* amorphous SiO2 with one OH group to six Si (modelled as Si36O75H6), one triplet O2 molecule, at one cell's bottleneck, centred 2.37 Å from the nearest atom of the undisturbed glass, closest contact O to O 2.64 Å: r2SCAN+rVV10 (remark: not checked against measurements; the glass is a bond-switching model; the search can miss sites where the gas takes an electron or reacts) barrier to permeation (highest point of the easiest path through the glass, relative to the free gas) 0.11 eV, barrier to diffusion (highest point of the easiest path through the glass, relative to the lowest site) 0.44 eV, zero-point correction to the barrier to permeation 0.04 eV
* Si44N62H26 model of a-SiN:H with 20% hydrogen content, one triplet O2 molecule: PBE0-D3(BJ) on r2SCAN+rVV10 geometries (remark: not checked against measurements; the glass is a bond-switching model; the search can miss sites where the gas takes an electron or reacts; for the intact gas, which may also react with the glass; may be too low, as a cell with no path isn't counted; in some cells the gas is partly an ion, which semilocal DFT favours, or some of the gas's spin passes to the glass) barrier to permeation (highest point of the easiest path through the glass, relative to the free gas, median over 4 cells) 2.07 eV, barrier to diffusion (highest point of the easiest path through the glass, relative to the lowest site, median over 4 cells) 1.90 eV
* densified amorphous SiO2, one CH4 molecule, at one cell's bottleneck, in a ring of 7 Si and 7 O atoms, centred 1.84 Å from the nearest atom of the undisturbed glass, closest contact H to O 1.82 Å: rev-vdW-DF2 on r2SCAN+rVV10 geometries (remark: not checked against measurements; the glass is a bond-switching model) barrier to permeation (highest point of the easiest path through the glass, relative to the free gas) 2.89 eV, barrier to diffusion (highest point of the easiest path through the glass, relative to the lowest site) 2.68 eV
* a-AlN, one Ar atom, in one cell's bottleneck window, ringed by 5 aluminum and 5 nitrogen atoms, centered 1.34 Å from the nearest atom of the unperturbed matrix, closest approach 2.21 Å between argon and aluminum: r2SCAN on r2SCAN+rVV10 geometries (remark: not checked against measurements; a learned potential made the glass; bonds of the glass change; a lower path may be missing) barrier to permeation (highest point of the easiest path through the glass, relative to the free gas) 7.60 eV, barrier to diffusion (highest point of the easiest path through the glass, relative to the lowest site) 5.09 eV
* a-Si2N2O, one He atom, in the ring of 6 Si, 5 N and 1 O forming one cell's limiting constriction, whose centre lies 1.97 Å from the nearest atom of the undistorted network, shortest contact 2.09 Å for He···O: r2SCAN on r2SCAN+rVV10 geometries (remark: not checked against measurements; a learned potential made the glass) barrier to permeation (highest point of the easiest path through the glass, relative to the free gas) 0.78 eV, barrier to diffusion (highest point of the easiest path through the glass, relative to the lowest site) 0.79 eV
* amorphous SiBCN with 8 at.% H (Si28B24N54C8H10 model), one CO2 molecule, at the limiting aperture of a single model cell, centered 2.43 Å from the closest atom of the undeformed glass, with a nearest contact of 1.92 Å from diffusant O to network H: rev-vdW-DF2 on r2SCAN+rVV10 geometries (remark: not checked against measurements; the glass is a bond-switching model; for the intact gas, which may also react with the glass; the gas reacts beyond the saddle) barrier to permeation (highest point of the easiest path through the glass, relative to the free gas) 0.59 eV, barrier to diffusion (highest point of the easiest path through the glass, relative to the lowest site) 1.13 eV
* organosilicate glass (SiCOH) with CH2 as a quarter of its bridges (modelled as Si32C16O48H32), one CO2 molecule, at one cell's bottleneck, in a ring of 8 Si, 2 C and 6 O atoms, centred 2.06 Å from the nearest atom of the undisturbed glass, closest contact C to H 2.25 Å: r2SCAN on r2SCAN+rVV10 geometries (remark: not checked against measurements; the glass is a bond-switching model) barrier to permeation (highest point of the easiest path through the glass, relative to the free gas) 0.85 eV, barrier to diffusion (highest point of the easiest path through the glass, relative to the lowest site) 1.08 eV
* hydrogenated amorphous silicon carbon nitride (SiCN:H) with 39 at.% H (model composition Si36N22C28H54), one H2O molecule, bottleneck geometry for a single cell: centre to nearest atom of the empty glass 2.03 Å, shortest guest–glass separation H···H 1.46 Å: rev-vdW-DF2 on r2SCAN+rVV10 geometries (remark: not checked against measurements; the glass is a bond-switching model; for the intact gas, which may also react with the glass) barrier to permeation (highest point of the easiest path through the glass, relative to the free gas) -0.09 eV, barrier to diffusion (highest point of the easiest path through the glass, relative to the lowest site) 0.42 eV